Simulation summary

Crystal & Symmetry & System & Functional & Remark & Result \\
\hline
Cs2 Pa1 Pu1 S4 & P2/m & - & r2SCAN+rVV10 & - & magnetic polarization J 0.35 T; spin polarization ratio at the Fermi level 96 % \\
Ba1 Ga3 Pt5 & Cmcm & - & DFT (r2SCAN) & - & mean atoms-in-molecules (AIM) charge on Ba 1.37 e; mean atoms-in-molecules (AIM) charge on Pt -0.69 e; mean atoms-in-molecules (AIM) charge on Ga 0.70 e \\
CaPtSn2 & Cmcm & - & DFT (r2SCAN) & - & imaginary dielectric function ε2 (interband only) at 3 eV 13; imaginary dielectric function ε2 (interband only) at 5 eV 6.6 \\
F4 Mn3 O2 & Pmn21 & - & r2SCAN+U shifted to the HSE06 gap & - & long-wavelength refractive index 2.38; electronic dielectric constant 5.64; real refractive index (589 nm) 2.44; long-wavelength birefringence 0.238; double refraction for 589 nm light 1.155; photon energy at which the direct absorption coefficient reaches 1 μm⁻¹ 1.28 eV \\
Ba1 Ge2 Ni1 Pt1 & I-4m2 & - & DFT (r2SCAN) & - & imaginary dielectric function ε2 (interband only) at 3 eV 8.0; imaginary dielectric function ε2 (interband only) at 5 eV 5.7 \\
Sr2Pd3Ga & P63/mmc & - & DFT (r2SCAN) & - & small-sphere absorption in water over the 400–700 nm range 21 μm²/μm³; small-sphere absorption in water over the 700–1350 nm range 6.2 μm²/μm³ \\
B1 Cs1 Na2 S2 Se1 & Pmmn & - & r2SCAN+rVV10 & - & me* 1.80 m0 \\
Cr1 Nb1 O6 Pb1 & P-31c & - & r2SCAN+U & - & mean atomic volume 11.8 Å³/atom \\
Y4IrGe3 & Pmm2 & - & DFT (r2SCAN) & - & unscreened intraband plasma energy 2.72 eV; unscreened plasma energy (minimum over polarisation directions) 1.51 eV; lowest plasmon energy ħω_pl 14.76 eV; plasmonic figure of merit −ε′/ε″ at 633 nm 0.03; total solar absorptance of an opaque surface 48 %; visible light transmittance of a 10 nm film 33 % \\
BaRuIrB2 & I-4m2 & 193Ir Mössbauer spectrum & DFT (r2SCAN) & - & isomer shift at Ir nuclei with respect to a metallic Ir absorber 0.60 mm/s \\
Ba1 La2 O7 Ru1 & P21/c & - & DFT (r2SCAN) & - & per-atom electron population of the occupied Ru(4d) states 5.4; centre of gravity of the occupied Ru 4d states with respect to the top of the valence band -4.75 eV; per-atom electron population of the occupied O(2p) states 4.8; centre of gravity of the occupied O 2p states with respect to the top of the valence band -2.40 eV \\
Ba2CaSbO6 & R-3 & - & DFT (r2SCAN) & - & magnetic polarization J 0.076 T; spin polarization ratio at the Fermi level -100 % \\
S6 Ti1 V2 & C2/m & - & hybrid DFT (HSE06) & - & theoretical minimum direct energy gap 0.26 eV \\
Al12 Ca1 & I4/mmm & - & DFT (r2SCAN) & metallic, and in good metals electrons carry most of the heat & B/G 2.42; longitudinal wave speed cL 6.77 km/s; transverse elastic wave velocity vt 3.49 km/s; average sound velocity 3.91 km/s; ΘD 447 K; minimum lattice thermal conductivity 1.1 W m-1 K-1 \\
SrHfCu4Al2 & P-6m2 & - & DFT (r2SCAN) & - & small-sphere absorption in water over the 400–700 nm range 20 μm²/μm³; small-sphere absorption in water over the 700–1350 nm range 7.0 μm²/μm³ \\
Ca1 Cu1 Y1 Zn1 & P4mm & - & DFT (r2SCAN) & - & worst-axis resistivity scaling figure of merit ρ0 × λ 21.6 ×10⁻¹⁶ Ω m² \\
Ca1 In3 Ni2 & Cmcm & - & DFT (r2SCAN) & - & mean atoms-in-molecules (AIM) charge on Ca 1.34 e; mean atoms-in-molecules (AIM) charge on Ni -0.57 e; mean atoms-in-molecules (AIM) charge on In -0.07 e \\
europium thioaluminate & Cccm & - & hybrid DFT (HSE06) & - & theoretical minimum direct energy gap 3.22 eV \\
Ce2 K2 Mn1 Se6 & C2/m & - & r2SCAN with spin–orbit coupling & - & magnetic anisotropy energy density 0.042 MJ/m³; magnetocrystalline energy 0.088 meV per magnetic atom; magnetic polarization J (spin only) 0.17 T \\
Sb1 Se3 Te1 & P21/m & - & r2SCAN+rVV10 & - & mean atoms-in-molecules (AIM) charge on Sb 0.99 e; mean atoms-in-molecules (AIM) charge on Te 0.52 e; mean atoms-in-molecules (AIM) charge on Se -0.51 e \\
Cd2 Mg1 S3 & Cmc21 & - & GW (G0W0@r2SCAN) & - & theoretical bandgap 3.39 eV \\
Co2 Li3 Ni1 O6 & C2/m & - & r2SCAN+U & - & site-resolved magnetic moment (Ni) 1.01 Bohr magnetons \\
9R-barium rhodate & - & - & DFT (r2SCAN) & - & Fermi-level DOS projected onto Ba 5d orbitals (per eV per Ba atom) 0.050; Fermi-level DOS projected onto Rh 4d orbitals (per eV per Rh atom) 0.69; Fermi-level DOS projected onto O 2p orbitals (per eV per O atom) 0.17 \\
Co2 Ge1 La1 & P63/mmc & - & DFT (r2SCAN) & - & principal EFG component Vzz at the La site -14.6 ×10²¹ V/m²; asymmetry parameter of the electric field gradient at La 0.00; abs(CQ) for La 72.7 MHz; highest-frequency La NQR line 15.6 MHz; principal EFG component Vzz at the Co site 6.45 ×10²¹ V/m²; asymmetry parameter of the electric field gradient at Co 0.00 \\